SCAN predicts that a (001) slab of NaHF2 (No. 58) (6.9-Å-thick slab) has an EA of 1.24 eV.
HISS gives a (11-20) slab of CaHgO2 (No. 194) (3.6-Å-thick slab) an EA of 1.91 eV.
LDA predicts that a sheet of HfTiSnS6 (Cm) (2 layers) (remark: doubtful) has an EA of 6.04 eV.
HISS gives a (100) slab of KLiMgO2 (No. 12) (9.3-Å-thick slab) an EA of 1.12 eV.
PBEsol gives a (010) slab of beta-NaGaO2 (7.2-Å-thick slab) an EA of 3.39 eV.
LDA predicts that a neutral Se-on-Sn antisite (next to 5 S and 1 Se) in a sheet of Sn3S4Se2 (27-atom cell) has an EA of 5.35 eV.
optB88-vdW predicts that a (11-20) slab of Sn2Ge3C (No. 156) (3.9-Å-thick slab) has an EA of 4.13 eV.
PBEsol predicts that a (100) slab of NbAsO5 (No. 85) (16.5-Å-thick slab) has an EA of 5.52 eV.
r2SCAN gives a (11-20) slab of KCd2Zn2As3 (No. 166) (8.4-Å-thick slab) an EA of 3.29 eV.
r2SCAN predicts that a (100) slab of Pb2HgS3 (No. 12) (6.0-Å-thick slab) has an EA of 4.19 eV.
HLE16 gives a (100) slab of CuNb2O6 (No. 2) (10.9-Å-thick slab) (remark: not the ground state) an EA of 7.96 eV.
HISS predicts that a (100) film of Rb2AuCuTe2 (thickness t ≈ 8 Å (ordered-cell indices), Tl substitution at the outermost Rb sites) has an EA of 4.30 eV.
LDA predicts that a (110) slab of Ba2MgSeO6 (No. 225) (11.2-Å-thick slab) has an EA of 4.68 eV.
HSE06 gives the (010) surface of HgZnS2 (Pna21) (11.9 Å film) an EA of 4.16 eV.
r2SCAN+rVV10 gives a (100) slab of YAgSe2 (No. 113) (6.6-Å-thick slab) an EA of 3.96 eV.
LDA predicts that a (100) slab of Sr2Cu2ZnO2Se2 (No. 139) (6.0-Å-thick slab) has an EA of 3.25 eV.